Ru-Cu-Al compound RuCuAl2 in #225, (110) surface plane, 4.2 Å thick film by DFT (r2SCAN) → density of states within about 0.2 eV of the Fermi energy 0.475 states/eV per atom
Ta-Nb-Ir compound Ta4NbIr5 in #123, (101) surface plane, 11.3 Å thick film by vdW-DF-cx → density of states within about 0.2 eV of the Fermi energy 0.776 states/eV per atom
Sr-Zn-In-Ga compound SrZn2InGa in #107, (100) surface plane, 6.6 Å thick film by DFT-PBEsol (remark: doubtful) → density of states within about 0.2 eV of the Fermi energy 0.487 states/eV per atom
Ir-Pt compound Ir2Pt, (010) thin film, ~12 Å thick by HSEsol → density of states within about 0.2 eV of the Fermi energy 0.744 states/eV per atom